According to DFT-r2SCAN, Ba3La4O9 (No. 146) has a lowest ω_opt(Γ) (< 0 if imaginary) of 43.70 cm-1, an average ε∞ of 3.965, a long-wavelength refractive index n∞ averaged over polarisation directions of 1.991 and a birefringence Δn (ne − no) of -0.014.
At the AK13 level, Mg2Sn4Te2SSe3 (Cm) shows a harmonic mean of the directional hole effective masses of 0.157 m_e.
At the DFT-HSE06 level, Rb2CaMgF6 (No. 225) (external pressure of 4.5 GPa) (remark: without LO-TO splitting) shows a top zone-centre optical mode of 513 cm-1.
According to DFT-r2SCAN, Ge2N2O (No. 36) has a first-shell Ge bond distance (max.) of 1.832 Å.